transition-state theory on rev-vdW-DF2//r2SCAN+rVV10 gives the reaction imidazole → N2C3H3* + H* (by N-H scission, opening one of the surface's Si-N bonds) on amorphous Si₃N₄ surface with 4.3 NH₂ nm⁻² and 4.3 NH nm⁻² (1.16 nm² slab cell, gas phase at 10 Pa) (remark: this method missed its lab check on sticking probabilities; its edge-sharing tetrahedra may be unusually reactive; one patch of a glass that a learned potential made; the slab has a lower form) a Arrhenius activation energy of the reaction from the adsorbed state (250 °C) of 0.96 eV, a log10 of the rate constant of the reaction from the adsorbed state in s⁻¹ (250 °C) of 3.2, a log10 of the reverse rate constant in s⁻¹ (250 °C) of 5.6 and a log10 of the forward rate per site in s⁻¹, ignoring the reverse reaction (250 °C) of -1.9.
transition-state theory on optB88-vdW//r2SCAN+rVV10 gives the reaction [C6H5N]H* + Mo(NMe2)4 → [C6H5N]Mo(NMe2)3* + HNMe2 (Mo(NMe2)4 = tetrakis(dimethylamido)molybdenum) at a full inhibitor layer of aniline (bound by aniline + OH* → C6H6N* + H2O; 4.5 per nm²), less one molecule per cell, on non-crystalline Al₂O₃ with 7.2 surface OH groups per square nanometer (1.11 nm² slab cell, gas phase at 10 Pa) (remark: not checked against measurements; an unconfirmed saddle; its electronic state is in doubt; one patch of a glass that a learned potential made; the slab has a lower form; with estimated vibrations) a Arrhenius activation energy of the reaction from the adsorbed state (250 °C) of 2.36 eV, a log10 of the rate constant of the reaction from the adsorbed state in s⁻¹ (250 °C) of -13.3, a log10 of the reverse rate constant in s⁻¹ (250 °C) of 9.2 and a log10 of the reaction probability per collision (250 °C) of -24.0.